Computed values

## Si3Ge (space group P-4m2) in which Al replaces 0.521% of the Si atoms (1.9×10²⁰ cm⁻³), ordered alloy, periodic array of neutral dopants, site beside 2 Si and 2 Ge, at the undoped r2SCAN lattice, site symmetry mm2
r2SCAN results
remark: the same calculation in HSE06 missed its lab check; another form is close in energy, and other methods may prefer it
effect of spin-orbit interaction on the optical effective mass m*_opt (pure host, rigid bands, equal hole count): 13 %

## bulk CdTe (F-43m) in which 1.56% of the tellurium sites are occupied by iodine (impurity density 2.3×10²⁰ cm⁻³), periodic array of neutral dopants, at the undoped r2SCAN+rVV10 lattice
r2SCAN results
remark: the same calculation in HSE06 missed its lab check
SOC-induced change in the optical effective mass (undoped host, rigid-band approximation, same electron concentration): 1 %

## hexagonal InN (P63mc) with Si substituting for 6.25% of the In atoms (2.0×10²¹ cm⁻³), periodic array of neutral dopants, at the undoped r2SCAN lattice
r2SCAN results
remark: the same calculation in HSE06 missed its lab check
SOC-induced change in the optical effective mass (undoped host, rigid-band approximation, same electron concentration): 0.0 %

## Si3Ge (space group P-4m2) in which Bi replaces 1.56% of the Ge atoms (1.9×10²⁰ cm⁻³), ordered alloy, periodic array of neutral dopants, at the undoped r2SCAN lattice
r2SCAN results
remark: the same calculation in HSE06 missed its lab check
SOC-induced change in the optical effective mass (undoped host, rigid-band approximation, same electron concentration): 0.0 %

## cubic SrTiO3 (Pm-3m) with Ta on 6.25% of the Ti sites (1.0×10²¹ cm⁻³), periodic array of neutral dopants, at the undoped r2SCAN lattice
r2SCAN results
remark: the same calculation in HSE06 missed its lab check; forms that distort the whole host were lower
SOC-induced change in the optical effective mass (undoped host, rigid-band approximation, same electron concentration): 1 %

## GaAlAs2 (space group P-4m2) in which S replaces 1.56% of the As atoms (3.4×10²⁰ cm⁻³), ordered alloy, periodic array of neutral dopants, at the undoped r2SCAN lattice
r2SCAN results
remark: the same calculation in HSE06 missed its lab check
SOC-induced change in the optical effective mass (undoped host, rigid-band approximation, same electron concentration): 0.0 %

## cubic SrTiO3 (Pm-3m) with Y on 3.7% of the Sr sites (6.2×10²⁰ cm⁻³), periodic array of neutral dopants, at the undoped r2SCAN lattice
r2SCAN results
remark: the same calculation in HSE06 missed its lab check; forms that distort the whole host were lower
SOC-induced change in the optical effective mass (undoped host, rigid-band approximation, same electron concentration): 2 %

## ZnO (P63mc) with Ce on 2.08% of the Zn sites (8.8×10²⁰ cm⁻³), periodic array of neutral dopants, at the undoped r2SCAN lattice, site symmetry m
r2SCAN results
remark: the same calculation in HSE06 missed its lab check; another form is close in energy, and other methods may prefer it; the relaxation didn't fully converge
SOC-induced change in the optical effective mass (undoped host, rigid-band approximation, same electron concentration): 0.0 %

## ZnTe (F-43m) with Br on 1.56% of the Te sites (2.8×10²⁰ cm⁻³), periodic array of neutral dopants, at the undoped r2SCAN+rVV10 lattice
r2SCAN results
remark: the same calculation in HSE06 missed its lab check
SOC-induced change in the optical effective mass (undoped host, rigid-band approximation, same electron concentration): 1 %

## hafnium-doped α-Ga2O3 (R-3c), 6.25% Ga-site substitution, 2.6×10²¹ cm⁻³, periodic array of neutral dopants, at the undoped r2SCAN lattice
r2SCAN results
remark: the same calculation in HSE06 missed its lab check
SOC-induced change in the optical effective mass (undoped host, rigid-band approximation, same electron concentration): 0.0 %

## bulk InAs (F-43m) in which 1.56% of the indium sites are occupied by mercury (impurity density 2.8×10²⁰ cm⁻³), periodic array of neutral dopants, at the undoped r2SCAN+rVV10 lattice
r2SCAN results
remark: the same calculation in HSE06 missed its lab check
effect of spin-orbit interaction on the optical effective mass m*_opt (pure host, rigid bands, equal hole count): 21 %

## InAlP2 (P-4m2) with Si on 6.25% of the Al sites (6.8×10²⁰ cm⁻³), ordered alloy, periodic array of neutral dopants, at the undoped r2SCAN lattice
r2SCAN results
remark: the same calculation in HSE06 missed its lab check
SOC-induced change in the optical effective mass (undoped host, rigid-band approximation, same electron concentration): 1 %